1. Pd$_{3}$Bi in Cmcm, orthorhombic: r2SCAN magnetic moment per atom 0.00 Bohr magnetons per atom
2. Na2In2GeSe6 in Cc: r²SCAN+rVV10 magnetic moment per atom 0.00 Bohr magnetons per atom
3. Na$_{2}$Sn(OH)$_{6}$ in R$\bar{3}$, rhombohedral: r²SCAN+rVV10 formation energy -1.46 eV per atom
4. AgScSeS in R3m, rhombohedral: HSE06 magnetic moment per atom 0.00 Bohr magnetons per atom
5. Ca3AsBr3 in Pm-3m: PBE D$_{calc}$ 3.42 g/cm³, signed distance to the hull of all other phases (positive above) -13 meV atom⁻¹, cohesive energy E$_{c}$ 3.62 eV per atom
6. NaGaSn$_{2}$S$_{6}$ in I$\bar{4}$2d, tetragonal: HSE06 calculated bandgap 3.22 eV
7. PtTe$_{2}$ in Pbca, orthorhombic: r²SCAN+rVV10 exfoliation energy 23.8 meV/Å²
8. B$_{2}$O$_{3}$ in P1, triclinic: r²SCAN0 formation energy -2.58 eV per atom [measured: B2O3 (phase not stated): formation enthalpy -2.62 eV/atom (298 K)]
9. YCuMgSe$_{2}$S in Cmcm, orthorhombic: HSE06 magnetic moment per atom 0.00 Bohr magnetons per atom
10. monoclinic CrS: r²SCAN+rVV10 calculated bandgap 0.00 eV
11. ReF$_{4}$ in I4/mmm, tetragonal: r²SCAN+rVV10 magnetic moment per atom 0.00 Bohr magnetons per atom
12. Cs$_{2}$Sr$_{9}$Te$_{9}$ in I4/mmm, tetragonal, without spin polarization: r²SCAN+rVV10 formation energy -1.80 eV per atom